Computed values

α-quartz SiO2 in #154, Hf_Si–Vac_O complex, charge -1, spin 1/2, about C1 symmetry, nucleus: O with 2 Si at 1.59 to 1.68 Å, 3.87 Å from the atom with the most spin by r2SCAN on HSE06 geometries (remark: a lower, rearranged state exists; in a test radical the isotropic part was over 25% off the all-electron value) => isotropic ¹⁷O hyperfine coupling a -10.8 MHz, axial ¹⁷O hyperfine coupling b (A∥ = a + 2b) -2.91 MHz